{"formula": "MgRh₆P₄", "sg": "No. 187", "case": "As substituting for P (AsP) (9-fold site), site fraction 1/12", "xc": "MACE-MPA-0 (machine-learned potential)", "ΔE_sub [eV]": 0.60}
{"formula": "CaZn₂Sb₂", "sg": "No. 164", "case": "In substituting for Zn (InZn), site fraction 1/12", "xc": "r2SCAN meta-GGA", "ΔE_sub [eV]": 0.76}
{"formula": "MgCd₂ZnO₄", "sg": "No. 156", "case": "In substituting for Cd (InCd) (site 1 of 2), site fraction 1/8", "xc": "DFT (PBEsol)", "ΔE_sub [eV]": -0.96}
{"formula": "B2 RuAl", "sg": "No. 221", "case": "As substituting for Al (AsAl), site fraction 1/16", "xc": "PET-OMat-S (machine-learned potential)", "ΔE_sub [eV]": 0.34}
{"formula": "ordered WSe₀.₅Te₁.₅", "sg": "No. 156", "case": "Bi substituting for Te (BiTe) (site 3 of 3), site fraction 1/12", "xc": "r2SCAN meta-GGA", "remark": "doubtful: it includes the strain energy of another functional's geometry", "ΔE_sub [eV]": 1.59}
{"formula": "ordered W₀.₂₅Mo₀.₇₅N", "sg": "No. 187", "case": "C substituting for N (CN) (next to 3 Mo and 3 W), site fraction 1/16", "xc": "PET-MAD-S 1.6 (machine-learned potential)", "ΔE_sub [eV]": 0.42}
{"formula": "α-LiAlO₂", "sg": "No. 166", "case": "P substituting for O (PO), biaxial ε∥ = -0.75% in (0001) ({111} in cubic indices), 1/14 substitution", "xc": "SevenNet-0 (machine-learned potential)", "ΔE_sub [eV]": 8.89}
{"formula": "TiVS₄", "sg": "No. 164", "case": "Al substituting for vanadium (Al_V), 1-in-4 doping, with -2.4% equibiaxial strain parallel to (0001)", "xc": "DFT-LDA", "remark": "doubtful: it includes the strain energy of another functional's geometry", "ΔE_sub [eV]": 1.14}
{"formula": "NaBiTi₂O₆", "sg": "No. 12", "case": "N substituting for O (NO) (3-fold site), site fraction 1/18", "xc": "SevenNet-0+D3(BJ) (machine-learned potential)", "ΔE_sub [eV]": 4.06}
{"formula": "ordered Sc₀.₅Al₀.₅N", "sg": "No. 156", "case": "Se substituting for N (SeN) (site 2 of 6), site fraction 1/18", "xc": "MACE-MPA-0 (machine-learned potential)", "ΔE_sub [eV]": 2.07}
{"formula": "L12 HfIr₃", "case": "Y substituting for Hf (YHf), site fraction 1/8", "xc": "r2SCAN meta-GGA", "remark": "doubtful", "ΔE_sub [eV]": 1.75}
{"formula": "Al₂S₃", "sg": "No. 9", "case": "I substituting for S (IS) (site 3 of 3), site fraction 1/18", "xc": "PET-OMat-S (machine-learned potential)", "ΔE_sub [eV]": 1.31}
{"formula": "Cd5S2SeTe2", "sg": "Cm", "case": "Cl substituting for S (site 2 of 2), 1 in 6", "xc": "DFT (PBEsol)", "ΔE_sub [eV]": 0.35}
{"formula": "TaMoSSe3", "sg": "P3m1", "case": "As substituting for S, 1 in 4", "xc": "PET-MAD-S 1.6 (machine-learned potential)", "remark": "doubtful: it includes the strain energy of another functional's geometry", "ΔE_sub [eV]": 1.31}
{"formula": "t-ZrO₂", "case": "P substituting for O (PO), site fraction 1/16", "xc": "DFT (PBEsol)", "ΔE_sub [eV]": 9.13}
{"formula": "CsCl-type MnV", "case": "Ag substituting for vanadium (Ag_V), site fraction 1/16", "xc": "DFT-LDA", "remark": "doubtful: it includes the strain energy of another functional's geometry", "ΔE_sub [eV]": 3.03}
{"formula": "CuAlGe₂P₄", "sg": "No. 82", "case": "Zn substituting for Al (ZnAl), site fraction 1/4", "xc": "DFT (PBEsol)", "remark": "doubtful: it includes the strain energy of another functional's geometry", "ΔE_sub [eV]": 0.84}
{"formula": "ordered W₀.₅Mo₀.₅O₃", "sg": "No. 99", "case": "N substituting for O (NO) (next to 1 W), site fraction 1/24", "xc": "DFT (PBEsol)", "ΔE_sub [eV]": 4.76}
{"formula": "Ba₂SnTiO₆", "sg": "No. 225", "case": "Hf substituting for Sn (HfSn), site fraction 1/4", "xc": "DFT (PBEsol)", "ΔE_sub [eV]": -5.81}
{"formula": "Cd₃ZnS₂Se₂", "sg": "No. 156", "case": "Ga substituting for Zn (GaZn), site fraction 1/4", "xc": "PET-OMat-S (machine-learned potential)", "ΔE_sub [eV]": 0.74}
{"formula": "ordered WS₁.₇₅Se₀.₂₅", "sg": "No. 156", "case": "I substituting for S (IS) (site 1 of 7), site fraction 1/28", "xc": "DFT (PBE)", "remark": "doubtful: it includes the strain energy of another functional's geometry", "ΔE_sub [eV]": 2.64}
{"formula": "ordered MgSe₀.₂₅Te₀.₇₅", "sg": "No. 115", "case": "As substituting for Se (AsSe), site fraction 1/4", "xc": "DFT (PBEsol)", "ΔE_sub [eV]": 2.63}
{"formula": "Cd₆SSe₃Te₂", "sg": "No. 156", "case": "Br substituting for Te (BrTe) (site 2 of 2), site fraction 1/6", "xc": "DFT (PBEsol)", "remark": "doubtful", "ΔE_sub [eV]": 0.03}
{"formula": "LiRhB₂", "sg": "No. 187", "case": "P substituting for B (PB), site fraction 1/12", "xc": "DFT (PBEsol)", "ΔE_sub [eV]": 0.91}